Computed values

HSE06 on r2SCAN geometries gives the O atom (of those within 4 Å) whose 1s level changes most at an O vacancy (charge 0) in amorphous oxide of In and Zn in the atomic ratio 1:2 (remark: such values missed their lab check; a learned potential made the glass; some sites may ionize in a larger cell; some sites aren't minima in HSE06; some sites include a lasting rearrangement of the glass) a ¹⁷O NMR quadrupolar coupling magnitude abs(C_Q), averaged over the 9 sites with 1 O–In and 3 O–Zn bonds each of 2.10 MHz.

LAK on r2SCAN geometries gives the O atom (of those within 4 Å) whose 1s level changes most at an O vacancy holding one H (charge -1; with two electrons trapped on metals) in amorphous Ga-Zn oxide (Ga:Zn = 1:5) (remark: such values missed their lab check; a learned potential made the glass; some sites may ionize in a larger cell; some sites aren't minima in HSE06; most sites are probably less stable than at charge +1) an average absolute ¹⁷O quadrupole coupling constant C_Q for 25 sites of 2.92 MHz, a minimum absolute nuclear quadrupole coupling constant C_Q of oxygen-17 among 25 sites of 1.11 MHz, an upper end of the range of ¹⁷O C_Q magnitudes across 25 sites of 5.13 MHz, a 1σ spread in the magnitude of C_Q(¹⁷O) across 25 sites of 1.10 MHz, a ¹⁷O NMR quadrupolar coupling magnitude abs(C_Q), averaged over the 3 sites with 1 O–Ga and 2 O–Zn bonds each of 4.05 MHz and a ¹⁷O NMR quadrupolar coupling magnitude abs(C_Q), averaged over the 9 sites with 1 O–Ga and 3 O–Zn bonds each of 2.62 MHz.

r2SCAN predicts that the O atom (of those within 4 Å) whose 1s level changes most at an O vacancy (charge 0) in amorphous oxide of In and Zn in the atomic ratio 1:3 (remark: such values missed their lab check; a learned potential made the glass; most sites may ionize in a larger cell; some sites aren't minima in HSE06; some sites include a lasting rearrangement of the glass) has a ¹⁷O NMR quadrupolar coupling magnitude abs(C_Q), averaged over the 11 sites with 1 O–In and 3 O–Zn bonds each of 2.34 MHz and a size of the quadrupole coupling C_Q of ¹⁷O, mean over the 7 sites where it's bonded to 4 Zn of 2.32 MHz.

r2SCAN predicts that the O atom (of those within 4 Å) whose 1s level changes most at an O vacancy holding one H (charge -1; with two electrons trapped on metals) in amorphous oxide of In and Ga in the atomic ratio 2:1 (remark: such values missed their lab check; a learned potential made the glass; most sites may ionize in a larger cell; some sites aren't minima in HSE06; some sites include a lasting rearrangement of the glass; most sites are probably less stable than at charge +1) has a ¹⁷O NMR quadrupolar coupling magnitude abs(C_Q), averaged over the 5 sites with 3 O–In and 1 O–Ga bonds each of 2.62 MHz and a ¹⁷O NMR quadrupolar coupling magnitude abs(C_Q), averaged over the 5 sites with 1 O–In and 2 O–Ga bonds each of 5.13 MHz.